formula & case & method & remark & log10 of the rate constant of the reaction from the adsorbed state in s⁻¹ (250 °C) \\
\hline
methylated amorphous SiO2 (a model of SiOCH), with 2.8 Si-CH3 and 1.4 OH per nm² & reaction C-H* + RuO4 → C-(RuO4·H)* at a full inhibitor layer of butyltrihydroxysilane (bound by Si(nBu)(OH)3 → SiC4H11O3* + H*; 2.8 per nm²), 1.45 nm² cell, gas at 10 Pa & transition-state theory on rev-vdW-DF2//r2SCAN+rVV10 & not checked against measurements; an unconfirmed saddle; one patch of a glass that a learned potential made; the slab may have a lower form; with estimated vibrations & -1.9 \\